Computed values

BaLaO6RuZn (P1) by DFT (r2SCAN) => ΔEf -2.36 eV atom⁻¹
Hf15AgGe16 (Cm) by DFT (r2SCAN) => ΔEf -0.59 eV atom⁻¹
Zn3SeS2 (P3m1) by r2SCAN+rVV10 => ΔEf -0.91 eV atom⁻¹
As32Be16Ge7PtSn8 (P2) by DFT (r2SCAN) => ΔEf -0.22 eV atom⁻¹
LuMn6Sn6 (P6/mmm) by DFT (r2SCAN) => ΔEf -0.16 eV atom⁻¹
AuGeSc (P63mc) by DFT (r2SCAN) => ΔEf -0.79 eV atom⁻¹
Ag15Ti (P4/mmm) by DFT (r2SCAN) => ΔEf 0.04 eV atom⁻¹
AsNdTe (Pnma) by r2SCANh => ΔEf -1.48 eV atom⁻¹
TiAs (titanium monoarsenide) (P63/mmc) by DFT (r2SCAN) => ΔEf -1.06 eV atom⁻¹
BaSrLuBiO6 (P21) by DFT (r2SCAN) => ΔEf -2.66 eV atom⁻¹
Pd3Ta3Te14 (P21/m) by r2SCAN+rVV10 => ΔEf -0.37 eV atom⁻¹
Na3SmCl6 (R3) by r2SCAN+rVV10 => ΔEf -2.36 eV atom⁻¹
NTaZr (P4/nmm) by r2SCAN+rVV10 => ΔEf -1.32 eV atom⁻¹
HfRh2Si (Fm-3m) by DFT (r2SCAN) => ΔEf -0.84 eV atom⁻¹
InTh2Zn2 (Cmmm) by DFT (r2SCAN) => ΔEf -0.37 eV atom⁻¹
Al9Pd3Tb2 (Cmcm) by DFT (r2SCAN) => ΔEf -0.73 eV atom⁻¹